Simulation summary

We ran r2SCAN on Na3AuO2 [Ibam] and found that its electron effective mass is 1.30 m_e.
When Hf2Ir3In2 [R-3m] is calculated with r2SCAN, the bulk modulus is 169 GPa.
We ran r2SCAN on Ti4CoSb2 [I4/mcm] and found that its states at the Fermi level is 0.45 per eV per atom.
We ran r2SCAN on Y2Co2Cu [Immm] and found that its log moment slope with log volume is 1.44 and its hydrostatic bulk modulus is 90.6 GPa.
We ran r2SCAN on YCuAl [P-62m] and found that its plasma frequency is 3.73 eV, its rms Fermi velocity is 4.05 ×10⁵ m/s, its resistivity times mean free path is 15.4 ×10⁻¹⁶ Ω m², its lowest plasma frequency is 3.42 eV, its highest plasma frequency is 4.27 eV and its resistivity times mean free path along best axis is 11.8 ×10⁻¹⁶ Ω m².
We ran r2SCAN on K3ErV2O8 [P-3m1] and found that its mean Bader basin volume (K) is 19.4 Å³, its mean Bader basin volume (Er) is 12.6 Å³, its mean Bader basin volume (V) is 7.5 Å³ and its mean Bader basin volume (O) is 17.4 Å³.
We ran r²SCAN with spin–orbit coupling on Li3CuI4 [I-42m] and found that its valence split off energy is 0.23 eV, its valence spin splitting is 0.00 meV and its conduction spin splitting is 0.00 meV.
We ran r2SCAN on TbVO4 [I41/amd] and found that its electron density of states mass is 1.2 m_e, its effective density of conduction states at 300 K is 3.2e+19 per cm³, its distance to the next conduction band is 0.63 eV, its hole mass is 4.3 m_e, its hole density of states mass is 6.4 m_e and its effective density of valence states at 300 K is 4.1e+20 per cm³.